Hf4BN3 [Pm-3m, cubic] | r2SCAN+rVV10 | formation energy: -1.74 eV per atom